Simulation summary

With DFT-PBEsol, we obtain for sphalerite (ZnS) (-0.5% biaxial strain parallel to (111)) an a of 5.343 angstrom, a density of 4.243 g/cm³, an average nearest-neighbor distance ⟨d_NN⟩ of 2.313 angstrom, a shortest Zn–neighbor distance in the first coordination shell of 2.313 angstrom, a longest Zn–neighbour distance in the first coordination sphere of 2.317 angstrom and an ε_⊥ (normal to the (111) plane) of 0.387 %. In the lab, unstrained ZnS (sphalerite, F-43m) shows a = 5.406 Å (synthetic). In the lab, unstrained ZnS (α, cubic, F-43m) shows a density of 4.09 g/cm³ (293 K).
Calculations on FeC2N2S2 [P-1] (+1.6% biaxial strain parallel to (001)) with rVV10 yield an a of 3.723 angstrom, a length of lattice vector b of 5.518 angstrom, a c-axis lattice parameter of 5.840 angstrom, a density of 2.555 g/cm³, an average nearest-neighbor distance ⟨d_NN⟩ of 1.420 angstrom and a shortest C–neighbor distance in the first coordination shell of 1.177 angstrom.
Calculations on CdZnSe2 [P3m1] with DFT-PBEsol yield an a of 4.121 angstrom, a c-axis lattice parameter of 6.824 angstrom, a density of 5.554 g/cm³ and an average nearest-neighbor distance ⟨d_NN⟩ of 2.490 angstrom.
With PBE+U, we obtain for VGa3O6 [R3] an a of 5.096 angstrom and a c-axis lattice parameter of 13.73 angstrom.
Calculations on Ga2AgAu [Fm-3m] (6 GPa) with DFT-PBE yield an a of 6.465 angstrom, a density of 10.92 g/cm³, an average nearest-neighbor distance ⟨d_NN⟩ of 2.799 angstrom, a shortest Ag–neighbor distance in the first coordination shell of 2.799 angstrom, a longest Ag–neighbour distance in the first coordination sphere of 2.799 angstrom and a change in cell volume of -6.824 %.
Calculations on MnRb6O4 [P6_3mc] with PBE+U yield an a of 9.157 angstrom and a c-axis lattice parameter of 6.991 angstrom.
Calculations on Sn3HfS3Se5 [Pm] (-0.75% biaxial strain parallel to (001)) with PBE+D3(BJ) yield an a of 6.495 angstrom, a length of lattice vector b of 3.710 angstrom, a c-axis lattice parameter of 12.03 angstrom, a density of 5.876 g/cm³, an average nearest-neighbor distance ⟨d_NN⟩ of 2.616 angstrom and a shortest Se–neighbor distance in the first coordination shell of 2.672 angstrom.
Calculations on MoSTe [P-3m1] with PBE+D3(BJ) yield an a of 3.311 angstrom, a c-axis lattice parameter of 25.83 angstrom, a density of 6.923 g/cm³ and an average nearest-neighbor distance ⟨d_NN⟩ of 2.565 angstrom.